crystal	space group	case	theory	remark	result
aluminum arsenide	F-43m, no. 216	stretched equally in all directions within (110), thickness unconstrained	DFT-r2SCAN	-	strain along the plane normal under 0.8% biaxial strain -0.4 %; strain along the plane normal under 2% biaxial strain -1.0 %; strain along the plane normal under 4% biaxial strain -1.9 %; strain along the plane normal under 6% biaxial strain -2.5 %; strain along the plane normal under 8% biaxial strain -3.1 %; strain along the plane normal under 10% biaxial strain -3.5 %
TaN	P-62m	ε-phase structure, in shear on (01-10) along [0001], other stresses relaxed	DFT-r2SCAN	past the first instability in r2SCAN	strain along the plane normal under 21% shear 3.1 %; strain along the plane normal under 24.5% shear 4.2 %; strain along the plane normal under 28% shear 5.3 %; strain along the plane normal under 31.5% shear 6.5 %
germanium	Fd-3m, no. 227	ordered alloy with In substituting for 1 of 16 Ge atoms, neutral Ge15In supercell, space group F-43m, (111)[11-2] shear, all other stress components relaxed	DFT-r2SCAN	-	strain along the plane normal under 1.4% shear 0.0 %; strain along the plane normal under 3.5% shear -0.1 %; strain along the plane normal under 7% shear 0.0 %; strain along the plane normal under 10.5% shear -0.1 %; strain along the plane normal under 14% shear 0.0 %; strain along the plane normal under 17.5% shear 0.0 %
molybdenum phosphide	P-6m2, no. 187	WC structure, sheared on the (0001) plane in the [1-100] direction, all other stresses zero	DFT-r2SCAN	-	strain along the plane normal under 19.2% shear 1.6 %; strain along the plane normal under 21% shear 1.7 %
CeO2	Fm-3m	fluorite-type structure, in shear on (001) along [100], other stresses relaxed	DFT-r2SCAN	past the first instability in r2SCAN	strain along the plane normal under 49% shear 10.3 %
disilicon dinitride oxide	Cmc21, no. 36	sinoite-type, c < b < a setting, (001)[010] shear, all other stress components relaxed	DFT-r2SCAN	-	strain along the plane normal under 21% shear 1.9 %; strain along the plane normal under 22.8% shear 2.2 %; strain along the plane normal under 23.2% shear 2.3 %; strain along the plane normal under 23.6% shear 2.4 %; strain along the plane normal under 24.1% shear 2.5 %; strain along the plane normal under 24.5% shear 1.8 %
zirconium nitride	Fm-3m, no. 225	stretched equally in all directions within (100), thickness unconstrained	DFT-r2SCAN	past the first instability in r2SCAN	strain along the plane normal under 10% biaxial strain -3.5 %; strain along the plane normal under 12% biaxial strain -4.1 %; strain along the plane normal under 14% biaxial strain -4.8 %; strain along the plane normal under 16% biaxial strain -5.3 %; strain along the plane normal under 18% biaxial strain -5.8 %; strain along the plane normal under 20% biaxial strain -6.4 %
gallium arsenide	F-43m, no. 216	ordered alloy with Mn substituting for 1 of 8 Ga atoms, neutral Ga7MnAs8 supercell, space group F-43m, (111)[11-2] shear, all other stress components relaxed	DFT-r2SCAN	-	strain along the plane normal under 1.4% shear 0.0 %; strain along the plane normal under 3.5% shear 0.0 %; strain along the plane normal under 7% shear 0.0 %; strain along the plane normal under 10.5% shear 0.0 %; strain along the plane normal under 14% shear -0.1 %; strain along the plane normal under 17.5% shear -0.1 %
scandium trialuminide	Pm-3m, no. 221	L1_2 structure, at 8 GPa hydrostatic pressure, shear on (111) along [11-2], other stresses relaxed, stress and strain measured from the pressurized state	DFT-r2SCAN	-	strain along the plane normal under 19.5% shear 2.9 %; strain along the plane normal under 21% shear 3.2 %; strain along the plane normal under 21.9% shear 3.4 %; strain along the plane normal under 22.8% shear 3.5 %; strain along the plane normal under 24.5% shear 3.7 %